Calculated properties

With DFT-LDA, we obtain for Mg/Zr co-substituted AlN in the layered hexagonal phase, kept flat, with cation-site fractions of 8.33% and 8.33%, respectively (on a wurtzite-phase (0001) template at +1% epitaxial strain, single quasirandom Al$_{40}$Mg$_4$Zr$_4$N$_{48}$ supercell) (remark: not checked against measurements) an energy relative to the wurtzite film of 222.9 meV per formula unit.

With r2SCAN meta-GGA, we obtain for magnesium on the aluminum site paired with silicon on the aluminum site in wurtzite aluminum nitride (charge +1, C1 symmetry, atom: the defect's Si, with 4 N as neighbours) a maximum eigenvalue of the atom's 3×3 on-site Hessian block (all other atoms frozen) of 34.9 eV/Å², a self-force constant along the middle principal axis with the rest of the lattice frozen of 30.9 eV/Å² and a lowest eigenvalue of the single-atom Hessian (all other atoms frozen) of 29.1 eV/Å².

Calculations on a free-standing (112) nanofilm (thickness 1.13 nm) of tetragonal niobium arsenide (NbAs) (I4$_1$md, #109) (10 atomic planes, different top and bottom terminations (top: Nb), ordered array of 3.2 Cl adatoms per nm² on the upper surface) with r2SCAN meta-GGA (remark: magnetic here, unlike the bulk, perhaps spuriously) yield a vertical distance of chlorine above the slab's uppermost atom of 1.88 Å and a shortest Cl(ads)–Nb interatomic distance of 2.56 Å.

With r²SCAN+rVV10 with HSE06 band edges, we obtain for Br on Se's site in orthorhombic Sb2Se3 (Pnma) (on the 4c site with 3 Sb neighbours at a mean 2.76 Å, with the pure elements as reservoirs) (remark: a lower state may be missing; not checked against measurements) a formation energy (E$_F$ = E$_g$/2) of -0.39 eV and a lowest-formation-energy charge state at midgap of 1 e.

With harmonic transition-state theory on r²SCAN+rVV10//rev-vdW-DF2, we obtain for the conversion of Al(N(CH₃)₂)3* and RuCl₂(CO)₃* into Al(N(CH₃)₂)3Cl* and RuCl(CO)₃* on aluminum/ruthenium-terminated RuAl(110) (remark: the same calculation in rev-vdW-DF2 missed its lab check on barriers; the saddle is only one stage's, and another may be higher; a much lower path may exist; DFT didn't follow the whole path; the slab's lower magnetic state isn't used) a log₁₀(k$_1$/s⁻¹), forward step, per site with θ = 1 for each adsorbed reactant, T = 200 °C of -22.3, a log₁₀(k$_1$/s⁻¹), forward step, per site with θ = 1 for each adsorbed reactant, T = 300 °C of -16.1, a log₁₀(k$_1$/s⁻¹), forward step, per site with θ = 1 for each adsorbed reactant, T = 400 °C of -11.7 and a log₁₀(k_−1/s⁻¹), reverse step, per site with θ = 1 for each reacting adsorbate, T = 300 °C of -19.2.

With r²SCAN ΔSCF on HSE06 geometries, we obtain for an O atom (bonded to 1 Zr at 1.93 Å and 1 Hf at 1.94 Å with an angle of 126°; 2.5 Å from the defect's centre; 0.5 Å into the orthorhombic Hf0.5Zr0.5O2 from the interface) at an O vacancy (charge 0; 3.0 Å into the orthorhombic Hf0.5Zr0.5O2 from the interface) in a stack of orthorhombic Hf$_{0.5}$Zr$_{0.5}$O$_2$(100) slab supported on non-crystalline SiO$_2$ (remark: atoms' shifts narrowly missed their lab check; one small model of the interface; the alloy is an ordered stand-in) an O 1s BE shift with respect to the mean line of pristine o-Hf$_{0.5}$Zr$_{0.5}$O$_2$ of -0.60 eV.

Calculations on the reaction Al(CH3)3* → Al(CH3)2* + CH3* on Al/Ir-terminated IrAl(110) precovered with 9.8 F per nm² (1.02 nm² cell) with rev-vdW-DF2 (remark: this method missed its lab check on clean surfaces' barriers; the surface itself rearranges; an adsorbed state may be short-lived; the layer rearranges into a higher form than its reference, and a lower one may exist; the layer has a lower arrangement that the search missed; the search may have missed a lower arrangement of the layer; may include a further rebuilding of the surface; an earlier saddle may be higher) yield a reverse activation barrier from the separately adsorbed products of 0.70 eV.

Calculations on gaseous InMe2 (name: dimethylindium) with binary-encounter-Bethe (BEB) theory on G0W0 levels//ωB97X-D3(BJ) (remark: not checked against measurements) yield a total cross section for ionization by electron impact at 8 eV of 0.206 Å², a total cross section for ionization by electron impact at 10 eV of 0.711 Å², a total cross section for ionization by electron impact at 12 eV of 1.35 Å², a total cross section for ionization by electron impact at 15 eV of 2.70 Å², a total cross section for ionization by electron impact at 20 eV of 5.24 Å² and a total cross section for ionization by electron impact at 30 eV of 8.62 Å².